Calculated properties

PBE+D3 predicts that a (0001)-oriented surface of InGaO₃ (R-3) (d_slab = 18.8 Å) (remark: doubtful: it includes the strain energy of another functional's geometry) has a γ_surf of 1.33 J/m^2.
LDA (VWN) predicts that epsilon-Fe has a density of states N(E) averaged over approximately EF ± 0.2 eV of 1.185 states/eV per atom and a Fermi velocity averaged over the Fermi surface of 3.816 10⁵ m/s.
PBE gives a Ga substitutional on Cd in ordered Mg₀.₂Cd₀.₂Zn₀.₆O (R3m) (1-in-4 replacement) a substitution energy of -1.77 eV.
PBE gives Cs₂PbGeI₆ (P4/m) a theoretical energy gap of 1.01 eV.
r2SCAN predicts that a (110)-oriented surface of half-Heusler YAuPb (d_slab = 4.8 Å) has a VBM depth below vacuum of 3.83 eV.
r2SCAN predicts that a (001)-oriented surface of Sc₂GaN₃ (I4/mmm) (d_slab = 13.2 Å) has an E_vac − E_CBM of 2.91 eV.
optB88-vdW predicts that LiSbTe₂ (P-3m1) has a formation energy per atom of -0.46 eV atom⁻¹.
PBE+D3 gives a (010)-oriented surface of ordered Mg₀.₂₅Zn₀.₇₅S₀.₇₅Se₀.₂₅ (Cm) (d_slab = 7.8 Å) a VBM depth below vacuum of 6.21 eV.